With AM05, we obtain for fluorite cadmium fluoride (+1.6% biaxial strain in the (111) plane) a computed band gap E<sub>g</sub> of 2.82 eV. Experimentally, unstrained CdF2 (Fm-3m) has a band gap of 8.0 eV (approximate).
Calculations on a sheet of MnI2 (on the lattice of MgI2) with GGA-PBEsol yield a magnetic moment per atom of 1.67 μ_B/atom.